β-Ga2O3 (C2/m), N on O's site next to a vacancy of O, charge 0, spin 1/2, on the O site with 3 Ga at a mean 1.91 Å and the O site with 4 Ga at a mean 2.01 Å, about Cs symmetry, nucleus: O with 4 Ga at 1.88 to 2.07 Å, 1.88 Å from the atom with the most spin by DD-PBE0 on HSE06 geometries (remark: this charge is never the stable one) => isotropic ¹⁷O hyperfine coupling a -39.0 MHz, axial ¹⁷O hyperfine coupling b (A∥ = a + 2b) -7.15 MHz, quadrupole coupling eQVzz/h of ¹⁷O -2.39 MHz, net spin on the atom (in its Voronoi cell) 0.043 electrons
alpha-quartz SiO₂, complex of a hydrogen interstitial and boron replacing silicon, charge +1, spin 1/2, about C1 symmetry, nucleus: O with 1 B at 1.48 Å and 1 Si at 1.71 Å, with the most spin by r2SCAN on HSE06 geometries (remark: HSE06, which gave the structure, may spread the hole too far; in a test radical the isotropic part was over 25% off the all-electron value) => isotropic ¹⁷O hyperfine coupling a -64.2 MHz, axial ¹⁷O hyperfine coupling b (A∥ = a + 2b) -81.2 MHz
monoclinic ordered Hf₀.₅Zr₀.₅O₂ (Pc), copper replacing hafnium, polar orthorhombic phase, Hf and Zr in alternate (001) planes, charge -2, spin 1/2, about C1 symmetry, nucleus: O with 1 Cu at 2.11 Å, 2 Zr at 2.13 to 2.23 Å and 1 Hf at 2.21 Å, 2.11 Å from the atom with the most spin by DD-PBE0 on HSE06 geometries => isotropic ¹⁷O hyperfine coupling a -31.0 MHz, axial ¹⁷O hyperfine coupling b (A∥ = a + 2b) -8.81 MHz, quadrupole coupling eQVzz/h of ¹⁷O 1.21 MHz, net spin on the atom (in its Voronoi cell) 0.049 electrons
monoclinic HfO₂ (P2₁/c), lanthanum replacing hafnium, charge +1, spin 1, about C1 symmetry, nucleus: O with 1 O at 2.10 Å and 4 Hf at 2.20 to 2.45 Å, 2.1 Å from the atom with the most spin by r2SCAN on HSE06 geometries (remark: a lower, rearranged state exists; in a test radical the isotropic part was over 25% off the all-electron value) => isotropic ¹⁷O hyperfine coupling a -46.0 MHz, axial ¹⁷O hyperfine coupling b (A∥ = a + 2b) -34.1 MHz